DFT results

Within r²SCAN, GaSb (F-43m) (under a constant hydrostatic pressure of 4 GPa, in tension along [111], other stresses relaxed, stress and strain counted from the hydrostatic state) is found to have a strain enthalpy (at 15% tensile strain) of 186.9 meV/atom, a strain enthalpy (at 17.5% tensile strain) of 242.5 meV/atom, a strain enthalpy (at 20% tensile strain) of 300.0 meV/atom, a strain enthalpy (at 22.5% tensile strain) of 358.0 meV/atom and a strain enthalpy (at 25% tensile strain) of 415.0 meV/atom.
Within r²SCAN, an O atom (bonded to 1 Ga and 2 Zn; to 1 Ga and 3 Zn without the defect; 2.65 Å from the defect) at an O vacancy with one H 3.8 Å away (charge -1; as H on metal; the missing O was bonded to 1 In, 1 Ga and 2 Zn; the metals nearest to the vacant site are Zn at 1.6 Å, In at 1.6 Å, Zn at 2.1 Å, Zn at 2.4 Å and Ga at 2.9 Å) in amorphous In-Ga-Zn oxide (In:Ga:Zn = 1:1:4) (remark: such values missed their lab check; a learned potential made the glass; it may ionize in a larger cell; metals trap two of the electrons, and in HSE06 such forms are almost never as stable as charge +1) is found to have a quadrupole coupling C_Q of ¹⁷O of -2.75 MHz and a field-gradient asymmetry η of 0.57.
Within r2SCAN with half a core hole, an O atom (neighbours Ga at 1.88 Å (which has 4 O), In at 2.08 Å (5 O), In at 2.18 Å (5 O)) in amorphous In-Ga oxide (In:Ga = 1:1) (defect-free, quenched sample 6, 1 eV broadening, energy scale calibrated to ZnO's measured peak) (remark: such values missed their lab check; a learned potential made the glass) is found to have an onset of the O K-edge absorption (where the cross-section reaches 0.25 Mb) of 532.21 eV, a centroid of the O K-edge absorption (over 528 to 548 eV) of 538.70 eV, a peak energy of the O K-edge absorption (1st of 3 peaks) of 534.0 eV, a peak energy of the O K-edge absorption (2nd of 3 peaks) of 536.4 eV and a peak energy of the O K-edge absorption (3rd of 3 peaks) of 539.2 eV.
An ordered monolayer of the carboxylic acid C7H6O2 (R-COOH → RCOO* + H*, R = phenyl, H* on a surface anion) on clean rutile TiO2 (110) surface (3.49 molecules per nm², 2 per cell) was studied in rev-vdW-DF2 (remark: not checked against measurements; sensitive to the slab's thickness), where its reaction energy per molecule (from the uncoated surface and the gas, negative if favourable) equals -1.83 eV and its reaction energy per area (from the uncoated surface and the gas, negative if favourable) equals -6.4 eV/nm².
the gas-phase dissociative ionization e⁻ + MgCp(SiMe3) → Mg(SiMe3)⁺ + Cp + 2 e⁻ was studied in r2SCAN-D4//ωB97X-D3(BJ) (remark: not checked against measurements), where its thermochemical threshold energy at 0 K equals 9.34 eV.
rock salt GaN with Zn on 6.25% of the cation sites and W on 2.08% of the cation sites (stress-free, one quasi-random Ga44Zn3WN48 cell) was studied in PBEsol (remark: the same calculation in r2SCAN+rVV10 missed its lab check), where its energy relative to the wurtzite phase equals 789.0 meV per formula unit.
SiHI2 adsorbed on Si-terminated TaSi2(10-12) precovered with 9.2 Cl per nm² (1.53 nm² cell) was studied in optB88-vdW//rev-vdW-DF2 (remark: the same calculation in rev-vdW-DF2 missed its lab check on clean surfaces; the surface itself rearranges; the layer rearranges into a higher form than its reference, and a lower one may exist; the layer has a lower arrangement that the search missed; may include a further rebuilding of the surface; the layer is metastable), where its formation energy (against HI(g), SiH4(g) and H2(g)) equals -0.93 eV.
C incorporated on the O sublattice paired with S incorporated on the O sublattice in monoclinic HfO2 (P21/c, monoclinic) (in its lowest form at each charge) was studied in r²SCAN (remark: not checked against measurements), where its lowest principal value of the elastic dipole (positive if it expands the crystal) (charge -2, Fermi level at the valence band top) equals 7.6 eV, its middle principal value of the elastic dipole (positive if it expands the crystal) (charge -2, Fermi level at the valence band top) equals 19.3 eV and its highest principal value of the elastic dipole (positive if it expands the crystal) (charge -2, Fermi level at the valence band top) equals 30.3 eV.